Simulation summary

Calculations on C5H9Al3FN2O12P3 [P-1] with HSE06 hybrid DFT yield a calculated energy band gap of 5.85 eV.
Calculations on monoclinic BiAgSr₂S₄ [P2/m] with r²SCAN+rVV10 shifted to the HSE06 gap yield a calculated offset of the absorption onset above the band gap of 0.49 eV, a direct optical absorption onset E_onset at 10 μm⁻¹ of 3.33 eV, an absorption coefficient at 589 nm from direct transitions of 0.53 per μm and a maximum theoretical PV efficiency for a 0.5-micrometer-thick absorber (direct absorption only) of 15.7 %.
With r2SCAN meta-GGA, we obtain for orthorhombic CoFe₄ [Fmmm] an interband contribution to ε_2 at 3 eV of 15 and an interband contribution to ε_2 at 5 eV of 5.8.
With r²SCAN+rVV10, we obtain for orthorhombic Cs₅SbSe₄Br₂ [Amm2] an enthalpy of formation of -1.34 eV/atom.
With r2SCAN meta-GGA, we obtain for triclinic Au₂Pd₄Cr [P1] a largest on-site spin moment (sphere-integrated) of 3.48 Bohr magnetons.
Calculations on Y4Mg5Co2 [P2/m] with r2SCAN meta-GGA yield an elastic stiffness C46 of -5.2 GPa.
With r²SCAN+rVV10 shifted to the HSE06 gap, we obtain for triclinic C₈H₈INO₄S [P1̄] a refractive index at 39° from [001] at a wavelength of 589 nm of 1.60, a refractive index for 589 nm light polarised at an angle of 50° to the b-axis of 1.86 and a refractive index for 589 nm light polarised at an angle of 44° to the b-axis of 2.02.
With r²SCAN+U, we obtain for rhombohedral WCe₆O₁₂ [R3̄] a product of resistivity and electron mean free path along the least favourable axis of 299 ×10⁻¹⁶ Ω m² and a spin polarisation of the current of 100 %.
With r²SCAN+U, we obtain for monoclinic PuCaO₂I [P2₁/m] a formation energy relative to the convex hull of 9 meV per atom and a volumetric mass density of 6.32 g cm⁻³.
With r2SCAN meta-GGA, we obtain for orthorhombic Fe₂MoGe₃ [Pmc2₁] an average partial charge on molybdenum by Bader partitioning of 0.41 e, an average partial charge on iron by Bader partitioning of 0.20 e and an average partial charge on germanium by Bader partitioning of -0.27 e.
Calculations on monoclinic AgAcRaS₃ [C2/m] with r²SCAN+rVV10 yield a formation energy relative to the convex hull of 44 meV per atom, a cohesive energy of 4.83 eV/atom, a volumetric mass density of 6.37 g cm⁻³ and a formation energy per atom including spin-orbit coupling of -1.846 eV/atom.
Calculations on orthorhombic MnYSr₂S₅ [Cmc2₁] with r²SCAN shifted to the HSE06 gap yield a calculated offset of the absorption onset above the band gap of 0.11 eV, a direct optical absorption onset E_onset at 10 μm⁻¹ of 1.01 eV, an absorption coefficient at 589 nm from direct transitions of 12 per μm and a maximum theoretical PV efficiency for a 0.5-micrometer-thick absorber (direct absorption only) of 25.4 %.
With r²SCAN+U, we obtain for BaAlUO5 [C2/c] a magnetization M of 0.00 Bohr magnetons per atom.
With r2SCAN meta-GGA, we obtain for Cr2Ir3Zn [P4/mmm] (remark: metallic, and in good metals electrons carry most of the heat) a B/G ratio of 1.96, a compressional wave velocity of 5.08 km s⁻¹, a transverse acoustic velocity of 2.80 km s⁻¹, a Debye-averaged speed of sound of 3.12 km s⁻¹, a Debye temperature (Θ_D) of 389 K and a minimum lattice thermal conductivity κ_min of 1.0 W/(m·K).
Calculations on cubic TmNaRb₂Cl₆ [Fm3̄m] with r²SCAN+rVV10 yield an average partial charge on rubidium by Bader partitioning of 0.90 e, an average partial charge on sodium by Bader partitioning of 0.88 e, an average partial charge on thulium by Bader partitioning of 2.12 e and an average partial charge on chlorine by Bader partitioning of -0.80 e.
Calculations on monoclinic IrBiTe [P2₁/c] with r²SCAN+rVV10 yield a zz component of the Bi electric-field-gradient tensor in its principal axis system of 73.7 ×10²¹ V/m², a η of the EFG at Bi of 0.09, a magnitude of e²qQ/h at the Bi site of 752 MHz, a highest Bi NQR frequency of 125 MHz, a zz component of the Te electric-field-gradient tensor in its principal axis system of -7.60 ×10²¹ V/m² and a η of the EFG at Te of 0.39.
Calculations on orthorhombic Ga₂AuBaSi [Imm2] with r2SCAN meta-GGA yield a free-carrier plasma energy without interband screening of 4.55 eV, a minimum Drude plasma frequency over polarization directions of 3.53 eV, a lowest-energy plasmon of 12.32 eV, a solar absorptance at zero transmittance of 42 %, a fraction of daylight transmitted by a 10-nm-thick film of 20 % and a width of the hyperbolic frequency range of 0.00 eV.
With r2SCAN meta-GGA, we obtain for VB [Pnma] a mean imaginary dielectric constant ε₂ due to interband transitions at wavelengths of 800 to 2500 nm of 42.
Calculations on trigonal InTiHfC [P3̄m1] with r2SCAN meta-GGA yield a free-carrier plasma energy without interband screening of 3.84 eV, a minimum Drude plasma frequency over polarization directions of 1.78 eV, a lowest-energy plasmon of 15.03 eV, a solar absorptance at zero transmittance of 48 %, a fraction of daylight transmitted by a 10-nm-thick film of 23 % and a width of the hyperbolic frequency range of 0.00 eV.
Calculations on orthorhombic HgCsSbTe₃ [Cmc2₁] with r²SCAN+rVV10 yield an electron effective mass m* of 0.14 mₑ.
With r2SCAN meta-GGA, we obtain for trigonal V₂CsAsO₈ [P3̄] an average partial charge on cesium by Bader partitioning of 0.92 e, an average partial charge on vanadium by Bader partitioning of 2.28 e, an average partial charge on arsenic by Bader partitioning of 3.00 e and an average partial charge on oxygen by Bader partitioning of -1.06 e.
With r2SCAN meta-GGA, we obtain for monoclinic NdHF₁₀B₂ [P2₁/m] a G of 21.1 GPa, a Young's modulus of elasticity of 54.6 GPa, a Poisson ratio of 0.30, a volumetric mass density of 3.52 g cm⁻³, a bulk modulus of 43.7 GPa and a universal anisotropy factor A_U of 1.3.
Calculations on tetragonal Al₆VZr [P4/mmm] with r2SCAN meta-GGA yield a product of resistivity and electron mean free path along the least favourable axis of 39.9 ×10⁻¹⁶ Ω m² and a spin polarisation of the current of -7 %.
Calculations on BiInO3 [Pna21] with r²SCAN shifted to the HSE06 gap yield a direct optical absorption onset E_onset at 1 μm⁻¹ of 4.30 eV, a calculated offset of the absorption onset above the band gap of 0.13 eV, a direct optical absorption onset E_onset at 10 μm⁻¹ of 4.36 eV, an absorption coefficient at 589 nm from direct transitions of 0.00 per μm and a maximum theoretical PV efficiency for a 0.5-micrometer-thick absorber (direct absorption only) of 0.0 %.